Q: What does r²SCAN+U+rVV10 give for CrBiRbCl₆ (C2)?
A: The effective density of states for holes at T = 300 K is 4.9e+20 per cm³, the splitting between the top valence band and the next same-spin band is 0.84 eV and the separation of the valence-band edges of the two spin channels is 1.90 eV.

Q: What does r²SCAN give for Tl2InAlF6 (R-3)?
A: The principal component of the electric field gradient at the thallium site is -3.08 ×10²¹ V/m², the electric field gradient asymmetry η at the thallium nucleus is 0.00, the principal component of the electric field gradient at the indium site is 1.13 ×10²¹ V/m², the electric field gradient asymmetry η at the indium nucleus is 0.00, the absolute value of the nuclear quadrupole coupling constant of indium is 21.1 MHz and the highest pure quadrupole resonance frequency of indium is 3.52 MHz.

Task: estimate the r²SCAN result for Ni₄NbTi₅ (P4/mmm).
Answer: λ_dip (reflectance) 540 nm and minimum reflectance of the dip 46 %

Task: estimate the r²SCAN result for PuZn₃Rb₂F₁₂ (R-3m).
Answer: magnetization M 0.22 Bohr magnetons per atom

Task: estimate the HSE06 result for InFe₂Sc (Pmma).
Answer: calculated band gap 0.00 eV

Task: estimate the r²SCAN result for Sn₂Au₈Pd (Immm).
Answer: CIELAB lightness 85, CIELAB a* 0.00, colour coordinate b* 6 and chroma C* 6

Q: What does r²SCAN+U give for MnRb₂O₄ (Pnma)?
A: The Curie temperature (Tc) is 2.0 K, the magnetic transition temperature (MFA) is 3.6 K, the TCW is 3.6 K, the bandwidth of the spin-wave dispersion is 5.3 meV, the magnon stiffness constant D is 4.2 meV Å² and the exchange stiffness is 0.01 pJ/m.

Task: estimate the r²SCAN result for CrHoO₄Br (C2/m).
Answer: shortest Cr–O bond length 1.62 angstrom, shortest Ho–O bond length 2.29 angstrom and shortest Ho–Br bond length 2.84 angstrom

Q: What does r²SCAN give for RhFe₃Nb₂ (P6₃/mmc)?
A: The mean atoms-in-molecules (AIM) charge on Nb is 0.93 e, the mean atoms-in-molecules (AIM) charge on Fe is -0.18 e and the mean atoms-in-molecules (AIM) charge on Rh is -1.31 e.

Q: What does r²SCAN with spin–orbit coupling give for zinc-blende AlAs (F-43m)?
A: The VB split-off energy is 0.29 eV, the valence-band spin splitting Δv is 0.00 meV and the CB spin splitting is 0.00 meV.

Q: What does HSE06 give for BiY₂Rb₃Se₆ (C2/m)?
A: The calculated band gap is 3.23 eV.

Task: estimate the r²SCAN+rVV10 result for La3NTe3 (C2/m).
Answer: me* along [10−1] 0.61 mₑ, electron effective mass along an axis tilted 7 degrees from [101] 0.65 mₑ and electron effective mass along b 1.1 mₑ

Task: estimate the r²SCAN result for Al₄CoGd₂Ge₂ (I4/mmm) (remark: metallic, and in good metals electrons carry most of the heat).
Answer: bulk/shear modulus ratio 1.35, longitudinal sound velocity 5.55 km/s, shear wave velocity 3.39 km/s, Debye-averaged speed of sound 3.74 km/s, Debye temperature TD 421 K and κL,min 0.98 W/(m·K)

Task: estimate the r²SCAN result for La3Ag4Al4 (Immm).
Answer: mean atoms-in-molecules (AIM) basin volume for La 24.2 Å^3, mean atoms-in-molecules (AIM) basin volume for Ag 27.9 Å^3 and mean atoms-in-molecules (AIM) basin volume for Al 18.9 Å^3

Task: estimate the r²SCAN result for Au₄BaSi₂ (Cmmm).
Answer: enthalpy of formation -0.39 eV per atom

Q: What does r²SCAN+rVV10 give for SnBi3 (Pmmn)?
A: The CIELAB lightness is 93, the CIELAB a* is 0.00, the colour coordinate b* is -1 and the chroma C* is 1.

Task: estimate the r²SCAN+rVV10 result for MgHSe (C2/m).
Answer: enthalpy of formation -0.89 eV per atom

Q: What does r²SCAN give for Au₂CuPt (P4/mmm)?
A: The mean atoms-in-molecules (AIM) charge on Pt is -0.25 e, the mean atoms-in-molecules (AIM) charge on Cu is 0.47 e and the mean atoms-in-molecules (AIM) charge on Au is -0.11 e.

Q: What does r²SCAN give for SnPd₂Ge (P2₁/c)?
A: The mean atomic volume is 17.8 A^3/atom.

Task: estimate the r²SCAN result for Au₅Ni₃ (Cmmm).
Answer: unscreened plasma frequency 3.55 eV, r.m.s. Fermi speed 3.36 ×10⁵ m/s, λ × ρ0 14.6 ×10⁻¹⁶ Ω m², smallest intraband plasma frequency 3.26 eV, largest principal plasma frequency 3.93 eV and ρ0λ along the best axis 12.5 ×10⁻¹⁶ Ω m²

Task: estimate the r²SCAN result for MgPdSi2 (P21/m).
Answer: enthalpy of formation -0.31 eV per atom

Task: estimate the r²SCAN result for Hf₂CP (R-3m).
Answer: N(EF) with SOC 0.29 per eV per atom and E_coh (SOC) 6.96 eV per atom

Q: What does r²SCAN+rVV10 give for ScCuRbCl₆ (C2)?
A: The Cu atomic magnetic moment μ(Cu) is 0.59 μB.

Task: estimate the r²SCAN+rVV10 shifted to the HSE06 gap result for K2NpBr4Cl2 (C2/m).
Answer: refractive index for 589 nm light polarised at an angle of 27° to the a-axis 1.78, refractive index at 589 nm nearly normal to the ac plane 1.83 and refractive index (589 nm, 11° from c) 1.83

Q: What does r²SCAN give for Sn₂Ag₃Sr₂ (C2/m)?
A: The closest Ag–Ag contact distance is 2.80 angstrom, the shortest Ag–Sn bond length is 2.92 angstrom and the shortest Sr–Ag bond length is 3.25 angstrom.

Q: What does r²SCAN+rVV10 give for CuFr₂Cl₅ (I4mm)?
A: The mean atomic volume is 32.7 A^3/atom.

Q: What does r²SCAN+rVV10 give for Cd₄CoPo₅ (I-4)?
A: The highest spin moment in any atom-centred sphere is 2.31 μB.

Q: What does r²SCAN give for BaSrCaMoO6 (F-43m)?
A: The DOS effective mass md* of the conduction band is 2.5 mₑ, the effective density of states at the conduction band edge at 300 K is 9.9e+19 per cm³, the energy offset of the second conduction band from the first is 0.76 eV, the hole mass is 2.4 mₑ, the effective hole mass for density of states calculations is 7.3 mₑ and the effective density of states for holes at T = 300 K is 4.9e+20 per cm³.

Task: estimate the r²SCAN result for V12Ge3P (Pmmm).
Answer: unscreened plasma frequency 2.89 eV, r.m.s. Fermi speed 1.81 ×10⁵ m/s, λ × ρ0 12.4 ×10⁻¹⁶ Ω m², smallest intraband plasma frequency 2.85 eV, largest principal plasma frequency 2.92 eV and ρ0λ along the best axis 11.9 ×10⁻¹⁶ Ω m²

Q: What does r²SCAN give for Mg3Pd2AgIn3 (P-62m)?
A: The reflectivity (450 nm) is 63 %, the reflectivity (550 nm) is 59 %, the reflectivity (633 nm) is 69 % and the reflectivity (650 nm) is 72 %.

Task: estimate the r²SCAN+rVV10 result for CdTmCsTe₃ (Cmcm).
Answer: hole mass along the a-axis 0.21 mₑ, hole effective mass along c 0.96 mₑ and m*h,b 2.5 mₑ

Task: estimate the r²SCAN+rVV10 result for Y₂S (P-3m1).
Answer: number of electrons outside the atoms per formula unit 0.06